{"compound": "melt-quenched amorphous S0.4Ge0.35Sb0.25", "method": "r2SCAN+rVV10", "remark": "a learned potential made the glass", "mass density ρ_m [g/cm3]": 4.32}
{"compound": "a-Ta-Si (20 at.% Si, balance Ta)", "method": "r2SCAN", "remark": "a learned potential made the glass", "mass density ρ_m [g/cm3]": 14.3}
{"compound": "amorphous Sb50Ga12Te38", "method": "r2SCAN+rVV10", "remark": "a learned potential made the glass", "mass density ρ_m [g/cm3]": 5.88}
{"compound": "melt-quenched amorphous S-Ge-Se (30 at.% Ge and 20 at.% Se, balance S)", "method": "r2SCAN+rVV10", "remark": "a learned potential made the glass", "mass density ρ_m [g/cm3]": 3.11}
{"compound": "amorphous GeNbLaTeOx (Ge:Nb:La:Te = 18:11:7:64)", "method": "r2SCAN+rVV10", "remark": "a learned potential made the glass", "dens. [g/cm3]": 5.261, "E [GPa]": 52.161, "avg. CN of cations": 4.633, "avg. bond length [Å]": 2.006, "energy of formation from the elements [eV/atom]": -1.610}
{"compound": "melt-quenched amorphous Te0.55Se0.27As0.18", "method": "r2SCAN+rVV10", "remark": "a learned potential made the glass", "dens. [g/cm3]": 5.261, "E [GPa]": 18.394, "⟨CN⟩": 2.303, "avg. bond length [Å]": 2.643, "energy of formation from the elements [eV/atom]": 0.073}
{"compound": "melt-quenched amorphous Al0.71Nb0.29O1.79", "method": "r2SCAN+rVV10", "remark": "a learned potential made the glass", "mass density ρ_m [g/cm3]": 3.84}
{"compound": "melt-quenched amorphous Al0.87Hf0.13O1.57", "method": "r2SCAN+rVV10", "remark": "a learned potential made the glass", "dens. [g/cm3]": 4.233, "E [GPa]": 168.455, "avg. CN of cations": 4.855, "avg. bond length [Å]": 1.863, "energy of formation from the elements [eV/atom]": -3.296}